First-principles data

Q: What does r2SCAN+D4 give for H1 O3 P1 (Pbcm, No. 57)?
A: The volume is 10.2 Å³/atom.

Q: What does r2SCAN+rVV10 give for vacancy-ordered double perovskite Rb2TiI6?
A: The Debye mean of the sound speeds is 1.38 km/s, the highest sound speed in any direction is 2.54 km/s, the lowest sound speed in any direction is 0.94 km/s, the acoustic impedance of a polycrystal is 10.6 MRayl and the least lattice thermal conductivity at 300 K by Cahill's model is 0.23 W/(m K).

Task: estimate the r2SCAN+U result for Li3 O5 V2 (P1, No. 1).
Answer: net moment 0.00 μB/atom

Task: estimate the r²SCAN result for NaMoN2 (P63/mmc).
Answer: energy of formation -0.48 eV/atom